Q: What does r2SCAN on HSE06 geometries give for interstitial Cu in zinc-blende SiGe [F-43m] (an ordered alloy, charge 0, spin 1/2, about Td symmetry, nucleus: Ge with 4 Si at 2.40 to 2.41 Å, 4.86 Å from the atom with the most spin, mean of 4 alike) (remark: probably depends on the cell's size; the isotropic part lacks core polarization)?
A: The ⁷³Ge isotropic HF parameter a is -31.8 MHz and the uniaxial part (A∥ − A_iso)/2 of the Ge-73 hyperfine tensor is -0.91 MHz.